{"compound": "N_O in amorphous In-Zn oxide (In:Zn = 1:1)", "system": "nearest neighbors of the original O atom: Zn (1.96 Å), In (2.09 Å), In (2.14 Å), Zn (2.22 Å)", "method": "DFT (r2SCAN)", "remark": "a learned potential made the glass; not checked against measurements, and a related check on crystals missed; one site in one model; includes a lasting rearrangement of the glass; in a larger cell the conduction band may take its electrons", "transition level (+/-) above E_v [eV]": 0.94}
{"compound": "beryllium–selenium neutral-atom pair in isolation", "system": "unrestricted formalism, lowest electronic state obtained", "method": "scalar-relativistic r2SCAN", "⟨S^2⟩ at 0.35 Å separation": 0.00, "⟨S^2⟩ at 0.4 Å separation": 0.00, "⟨S^2⟩ at 0.45 Å separation": 0.00, "⟨S^2⟩ at 0.5 Å separation": 0.00, "⟨S^2⟩ at 0.6 Å separation": 0.00, "⟨S^2⟩ at 0.7 Å separation": 0.00}
{"compound": "amorphous In-Zn oxide (In:Zn = 1:3)", "system": "In atom (bonded to 5 O; 2.85 Å from the defect) at interstitial H (charge +1; as a hydroxyl; nearest metals Zn at 2.3 Å, In at 2.7 Å, Zn at 2.7 Å, Zn at 2.8 Å and In at 2.8 Å)", "method": "DFT (r2SCAN)", "remark": "not checked against measurements; a learned potential made the glass; without the cell's charged background, about 0.2 eV higher per unit of positive charge; with the core hole its sign may differ", "initial-state contribution to the In 1s binding energy shift from the average over In atoms in the defect-free film [eV]": 0.05, "In 1s binding energy shift in the initial-state approximation, relative to the same atom without the defect [eV]": 0.06}
{"compound": "Be-doped InAs (F-43m, 6.6×10²⁰ cm⁻³, 3.7% of In sites substituted)", "system": "non-SOC calculation, ordered array of charge-neutral dopants, undoped r2SCAN+rVV10 cell parameters", "method": "HSE06 on r2SCAN geometries", "remark": "this method missed its lab check", "doping-induced increase in optical bandgap [eV]": 0.427, "optical effective mass of holes m*_opt [m₀]": 0.464, "unscreened Drude plasma energy [eV]": 1.40}
{"compound": "the gas-phase reaction Ru(CO)4(thf) → Ru(CO)3(thf) + CO", "system": "thf: tetrahydrofuran", "method": "ωB97M-V//PBE0-D3(BJ)", "remark": "this method missed its lab check", "reaction enthalpy for bond cleavage at 298 K [kJ/mol]": 102.7, "Gibbs free energy of reaction at 298 K and 1 bar [kJ/mol]": 57, "Gibbs free energy of reaction at 500 K and 1 bar [kJ/mol]": 25, "Gibbs free energy of reaction at 700 K and 1 bar [kJ/mol]": -7}
{"compound": "CH3CH(CH3)NC(CH3)NC(CH3)CH3(ads) → CH3CH(CH3)NC(CH3)NC(CH2)CH3(ads) + H(ads) on the Cu(111) surface", "method": "optB88-vdW//rev-vdW-DF2", "remark": "not checked against measurements", "reaction energy at infinite separation of the adsorbed species [eV]": -0.12}
{"compound": "CH3Cl adsorbed on N-terminated ε-TaN(10-11)", "method": "r2SCAN+rVV10//rev-vdW-DF2", "remark": "the same calculation in rev-vdW-DF2 missed its lab check on binding energies", "ΔG of adsorption at 200 °C and a pressure of 10 Pa, harmonic adsorbate model [eV]": -0.14, "ΔG of adsorption at 300 °C and a pressure of 10 Pa, harmonic adsorbate model [eV]": 0.08, "ΔG of adsorption at 400 °C and a pressure of 10 Pa, harmonic adsorbate model [eV]": 0.30}
{"compound": "alpha-aluminum oxide", "space_group": "R-3c", "system": "substitutional Ta on the Al site, lowest-energy configuration for each charge state", "method": "DFT (r2SCAN)", "remark": "the supercell may bias an open shell's anisotropy; not checked against measurements", "dE_f/dε_∥ ((001) biaxial strain, tension positive, charge state +1, E_F = E_VBM) [meV/%]": -176, "minimum ∂E_form/∂ε over orientations, uniaxial tension along [100] with lateral relaxation, charge state +1, Fermi level at E_v [meV/%]": -78, "strain coefficient of the formation energy (tension positive) for uniaxial loading along [100] with free lateral relaxation, most positive over orientations, charge +1, Fermi level at E_V [meV/%]": -40}
{"compound": "polar Pca2₁ phase of Hf0.5Zr0.5O2 with 18.8 cat.% Tm and compensating vacancies on 4.69% of O sites", "system": "0 GPa, Hf13Zr13Tm6O61 quasirandom supercell, single configuration", "method": "DFT (PBEsol)", "remark": "not checked against measurements; the polar phase is strongly distorted", "average high-frequency dielectric constant ε_∞": 5.07}
{"compound": "low-density amorphous structure of InGaZnO4 at 4.75 grams per cubic centimetre", "system": "Ga atom (bonded to 4 O; 3.29 Å from the defect) at interstitial H (charge -1; as H on metal; nearest metals Ga at 1.6 Å, Zn at 2.4 Å, Ga at 3.3 Å, Zn at 3.4 Å and Zn at 3.5 Å)", "method": "HSE06 on r2SCAN geometries", "remark": "such values missed their lab check; a learned potential made the glass; usually not the lowest form at this charge", "gallium-71 quadrupolar coupling C_Q [MHz]": -19.0}
{"compound": "gaseous ScCl2(NEt2)", "method": "PBE0-D3(BJ)", "distance from the central Sc to the ligand Cl atom [Å]": 2.317, "distance from the central Sc to the ligand N atom [Å]": 1.947, "IAO charge on the central Sc [e]": 1.29, "QTAIM charge on the central Sc [e]": 1.98}
{"compound": "chromium–ruthenium neutral-atom pair in isolation", "system": "lowest-lying electronic state obtained", "method": "scalar-relativistic r2SCAN", "energy of the next electron configuration found above the lowest at 1.2 Å separation [eV]": 0.19, "energy of the next electron configuration found above the lowest at 1.3 Å separation [eV]": 0.45, "energy of the next electron configuration found above the lowest at 1.4 Å separation [eV]": 0.77, "energy of the next electron configuration found above the lowest at 1.5 Å separation [eV]": 0.87, "energy of the next electron configuration found above the lowest at 1.6 Å separation [eV]": 0.92, "energy of the next electron configuration found above the lowest at 1.8 Å separation [eV]": 0.41}
{"compound": "surface-hydroxylated m-HfO2(001) (7.6 OH_br/nm²)", "system": "N atom (in C9H24HfN3; bonded to 2 C and Hf; one of 2 alike) of the adsorbed product of the step O-H* + Hf(NEtMe)4 → O-Hf(NEtMe)3* + HNEtMe, areal coverage of 0.95 per square nanometer", "method": "PBEsol ΔSCF on r2SCAN+rVV10 geometries", "remark": "its lab check passed, but had no case like this; the product may have lower forms", "N 1s BE (vs. E_vac of the adsorbate-free surface, one-point calibration to experiment) [eV]": 402.46}
{"compound": "amorphous SiO2 with 4.1 OH per nm²", "system": "reaction O-H* + Mo(NtBu)2(NMe2)2 → O-Mo(NtBu)2(NMe2)* + HNMe2 (Mo(NtBu)2(NMe2)2 = bis(tert-butylimido)bis(dimethylamido)molybdenum) at a full inhibitor layer of (dimethylamino)trimethylsilane (bound by SiMe3(NMe2) + H* → SiC3H9* + C2H7N; 2.8 per nm²), less one molecule per cell,, 1.45 nm² cell", "method": "optB88-vdW//r2SCAN+rVV10", "remark": "not checked against measurements; one patch of a glass that a learned potential made; the slab has a lower form", "E_TS relative to the separated reactants [eV]": -0.96, "activation energy from the adsorbed state [eV]": 0.09, "ΔE_r for forming the adsorbed products from the non-interacting reactants [eV]": -1.61, "ΔE_r for non-interacting reactants going to non-interacting products [eV]": -0.97}
{"compound": "Al3Ni5", "space_group": "Cmmm", "system": "Al on the Ni site, Wyckoff multiplicity 2, point symmetry D_2h, axes chosen so that b > a", "method": "RPBE + dilute-defect thermodynamics with r2SCAN vibrations", "remark": "not checked against measurements", "log10 of the equilibrium defect concentration per lattice site at 400 °C in the stoichiometric crystal": -3.8, "log10 c_eq (per lattice site) at 400 °C, Al-rich by 0.2 at.%": -2.7, "log10 c_eq (per lattice site) at 400 °C, Ni-rich by 0.2 at.%": -4.9}
{"compound": "the aqueous conversion of [Sn(C5H7O2)(H2O)2]⁺ (distorted seesaw, singlet, ligand bound by 2 carbonyl O) to [Sn(C5H7O2)(H2O)3]⁺ (square pyramidal, singlet, ligand bound by 2 carbonyl O)", "system": "balanced by liquid water; ligand, in any protonation state: acetylacetonate", "method": "r2SCAN-D4/SMD//B3LYP-D4 with no outer waters", "remark": "not checked against measurements", "standard Gibbs free energy change at 25 °C [kJ/mol]": 13.8}
{"compound": "B4 zinc(II) oxide", "system": "substitutional Y on the Zn site, direction-averaged, defect charge +1, carrier-phonon scattering not included", "method": "r2SCAN + T-matrix and Boltzmann transport", "remark": "this method missed its lab check on dopants that give free carriers; the defect's scattering is probably a little low", "lattice heat conductivity for 1 × 10¹⁷ defects per cubic centimetre at 300 K [W/m·K]": 48.0, "phonon thermal conductivity at 300 K and a defect density of 1 × 10¹⁸ cm⁻³ [W/m·K]": 47.4, "k_L (300 K, defect conc. 1e19 cm⁻³) [W/m·K]": 43.6, "lattice thermal conductivity at 300 K for a defect concentration of 1 × 10²⁰ cm⁻³ [W/m·K]": 30.8, "phonon heat conductivity for 1 × 10²¹ defects per cubic centimeter at 300 K [W/m·K]": 13.4}
{"compound": "gas-phase dissociative ionization e⁻ + Mo(NtBu)F2 → MoF2⁺ + NtBu + 2 e⁻", "method": "r2SCAN-D4//ωB97X-D3(BJ)", "remark": "not checked against measurements", "minimum energy thermochemically required for the reaction at 0 K [eV]": 13.73}
{"compound": "an O vacancy with added F near the interface of amorphous Al2O3 on bixbyite In2O3(001)", "system": "0.0 Å into the bixbyite In2O3 from interface 1", "method": "DFT (r2SCAN)", "remark": "one site in one model; not checked against measurements", "detachment energy of fluorine as a free atom, with the charge state staying at +1 [eV]": 7.00, "binding energy relative to an isolated F atom (positive when bound) with the Fermi level at the valence band maximum of bixbyite In2O3 [eV]": 5.24, "energy cost of removing the bound F as a free atom with E_F at mid-gap of bixbyite-phase In2O3 [eV]": 6.07, "binding energy relative to an isolated F atom with the Fermi level at the conduction band minimum of bixbyite In2O3 (positive = bound) [eV]": 6.53}
{"compound": "thermal ALD of Ni2Si on Ni-terminated δ-Ni2Si(100) (axes b < a < c) from Ni(iPr-dad)2, then SiH2I2", "system": "doses: 10 Pa for 2 s then 100 Pa for 10 s, with 5 s purges, iPr-dad: 1,4-diisopropyl-1,4-diazabutadiene", "method": "a mean-field microkinetic model on r2SCAN+rVV10//rev-vdW-DF2 (worse than guessing on published processes)", "remark": "this model missed its lab check; growth from the precursor alone may be false; the model has no sink for the precursor's carbon, so any that stays limits growth; some by-products' volatility is assumed; saturation is unsure, as dense layers rebuild the surface; no growth of Ni2Si, with solid SiC favoured; that may be false, as this functional puts deposition too far uphill", "net Ni growth per cycle at 100 °C [atoms/nm²]": 0.00, "net Si growth per cycle at 100 °C [atoms/nm²]": 0.00}
{"compound": "Ge-doped wurtzite GaN with Ge on 12.5% of cation sites and charge-compensating vacancies on 4.17% of cation sites", "system": "0 GPa, Ga40Ge6N48 quasirandom supercell, single configuration", "method": "r2SCAN+rVV10", "mean in-plane Born effective charge of Ga (plane normal to c) [e]": 2.65, "average Born effective charge of Ga along the c axis [e]": 2.78, "mean in-plane Born effective charge of Ge (plane normal to c) [e]": 3.11, "average Born effective charge of Ge along the c axis [e]": 3.26, "mean in-plane Born effective charge of N (plane normal to c) [e]": -2.60, "average Born effective charge of N along the c axis [e]": -2.72}
{"compound": "cyclo[CH(SiH2)CHCHCHCH] adsorbate on C54-structured TiSi2(111) with Si termination", "method": "rev-vdW-DF2", "remark": "this method missed its lab check", "formation energy relative to SiH4(g), CH4(g) and H2(g) [eV]": 5.28}
{"compound": "NH* + O* → OH* + N* on the silicon-terminated (112) surface of tetragonal MoSi2", "method": "r2SCAN+rVV10//rev-vdW-DF2", "remark": "not checked against measurements; the surface itself rearranges", "reaction energy at infinite separation of the adsorbed species [eV]": -0.01}
{"compound": "InSb (indium(III) antimonide)", "space_group": "F-43m", "system": "In-site Mg at the (111) ISF, net charge -1, measured from its energy in the bulk on whichever side of the polar fault is lower in energy", "method": "PBEsol on rescaled r2SCAN geometries (VASP)", "remark": "not checked against measurements; uncertain by about 0.005 eV from the potential step across the fault", "site energy ΔE in a hexagonal (h) stacking environment, 0.5 Å from the centre of the planar defect towards the cation-terminated face [eV]": -0.002, "relative energy of the site in a hexagonally stacked layer 3.3 Å from the fault centre towards the anion-terminated face [eV]": -0.011}
{"compound": "β-silicon nitride", "space_group": "P63/m", "system": "substitutional Ge on the N site, 3-fold Si-coordinated N site, mean distance 1.73 Å, total magnetic moment 1 μB for q = 0 and 0 μB for q = -1, metastable configuration for q = -1", "method": "DFT (r2SCAN)", "remark": "one charge is never the lowest (negative U)", "generalised configuration coordinate offset ΔQ between the 0 and -1 charge states [amu^½ Å]": 0.93, "largest atomic displacement between the 0 and -1 charge states [Å]": 0.13}
{"compound": "CuInP2S6-type monolayer of CuInP2S6 in its polar form", "system": "the polar form is taken with its dipole pointing up, doped by two symmetric gates, carriers at 300 K, atoms held fixed", "method": "PBEsol with spin-orbit coupling", "remark": "not checked against measurements; rough if the carriers fill a light pocket", "Fermi level relative to the valence band maximum at a hole density of 10×10¹³ cm⁻² [meV]": -88, "Fermi level relative to the valence band maximum at a hole density of 3×10¹³ cm⁻² [meV]": -39, "Fermi level relative to the valence band maximum at a hole density of 1×10¹³ cm⁻² [meV]": -7, "E_F − E_CBM at an electron doping of 1×10¹³ cm⁻² [meV]": 83, "E_F − E_CBM at an electron doping of 3×10¹³ cm⁻² [meV]": 228}
{"compound": "H loss from H2O* to give OH* and H* on the Al-terminated (100) facet of RuAl already carrying 20.5 O adatoms per nm²", "system": "cell cross-section 1.07 nm^2", "method": "optB88-vdW//rev-vdW-DF2", "remark": "the same calculation in rev-vdW-DF2 missed its lab check on clean surfaces' barriers; the layer has a lower arrangement that the search missed; the barrier may be too high, as the path starts above the reactants' lowest state; the surface itself rearranges; the layer rearranges into a higher form than its reference, and a lower one may exist; may include a further rebuilding of the surface", "transition-state energy referenced to the vapour-phase reactant [eV]": 0.80, "coverage-induced shift of the transition-state energy from its clean-surface value, both relative to the gas phase [eV]": 1.01}
{"compound": "Mo (molybdenum)", "space_group": "Im-3m", "system": "F–vacancy complex", "method": "r2SCAN+rVV10 on rescaled r2SCAN geometries", "remark": "not checked against measurements", "log₁₀(N_vac/N_host) for a trapped F fraction of 0.5 at T = 100 °C": -49.1, "log₁₀(N_vac/N_host) for a trapped F fraction of 0.5 at T = 400 °C": -27.6, "log₁₀(N_vac/N_host) for a trapped F fraction of 0.5 at T = 800 °C": -17.7}
{"compound": "[VOCl(OH)3]²⁻ dianion in the aqueous phase", "system": "distorted trigonal bipyramidal, doublet", "method": "ωB97M-V/SMD//B3LYP-D4 with no outer waters", "ε_HOMO [eV]": -8.620, "lowest unoccupied molecular orbital (LUMO) energy (state may be diffuse) [eV]": 0.869, "gas-to-solution transfer energy (continuum solvent model) [kJ/mol]": -872.3, "dipole moment in the center-of-mass frame [D]": 3.64}
{"compound": "amorphous InGaZnO_x (In/Ga/Zn molar ratio 3/1/1)", "system": "In atom (bonded to 6 O at 2.10 to 2.34 Å), quenched, defect-free, sample ID 4", "method": "LAK on r2SCAN geometries", "remark": "such values missed their lab check, which had only other elements; a learned potential made the glass", "quadrupole coupling constant C_Q of ¹¹⁵In [MHz]": -195}
{"compound": "solid Ru(C5Me5)(CO)2Cl", "system": "molecular crystal, space group P21/c, 4 formula units per primitive cell", "method": "rev-vdW-DF2", "remark": "this method missed its lab check on differences between like compounds; this functional's sublimation energies depend on the pseudopotentials", "electronic sublimation energy (no vibrational corrections) [kJ/mol]": 116.8, "approximate solid-to-gas enthalpy change at 298 K (static energy change − 2RT) [kJ/mol]": 111.9, "crystal dissociation energy into unrelaxed monomers [kJ/mol]": 121.1, "molecular relaxation energy (gas-phase minimum minus isolated molecule at its crystal geometry) [kJ/mol]": -4.2}
{"compound": "CuAu-I ordered InGaAs2", "space_group": "P-4m2", "system": "In on As's site, In and Ga in alternate (001) planes (the real alloy is mostly random), charge 0, atom: In with 2 Ga at 2.53 Å and 2 In at 2.86 Å, part of the defect", "method": "PBEsol ΔSCF on r2SCAN geometries", "remark": "such values missed their lab check, which had only other elements; one k-point can split like atoms by about 0.3 eV; less sure, as charge may have moved towards the hole", "ΔE_B(In 3d) relative to the perfect crystal [eV]": -0.50}